First-principles data

| compound | space group | functional | result |
|---|---|---|---|
| Bi₄O₄Se₃ | Amm2 | rev-vdW-DF2 | atomic volume 20 Å^3/atom |
| TbPd2Cu3 | P6/mmm | anisotropic Eliashberg theory in r2SCAN | r2SCAN superconducting critical temperature from the anisotropic Eliashberg equations with any spin–orbit coupling (SOC) correction applied 0.0 K |
| CaGd2O4 | Fd-3m | hybrid DFT (HSE06) | calculated direct band gap 5.49 eV |
| Ni₆MnGe | P4/mmm | DFT (r2SCAN) | atomic volume 11 Å^3/atom |